Simulation summary

crystal	system	theory	greatest force pulling the TiO4 back [eV/Å]	rise of the TiO4 at the greatest force [Å]	angle of its flight from the normal (as the TiO4 comes clear) [degrees]	kinetic energy of its lateral motion (as the TiO4 comes clear) [eV]	kinetic energy of its rotation and vibration (as the TiO4 comes clear) [eV]	kinetic energy of the slab (as the TiO4 comes clear) [eV]
TiN (100) (bare starting surface, added oxygen coverage 8.4 nm⁻²)	recoil ejection of TiO4 from the surface, one trajectory at a recoil energy of 29.64 eV, collective outward-normal kick to TiO₄ including bridging ligands, 1 Ti-N and 4 O-Ti surface bonds, Ti 0.25 Å below the highest atom, 0.71 nm² cell, 0 K	r2SCAN molecular dynamics	15.87	0.600	1	0.00	2.73	2.54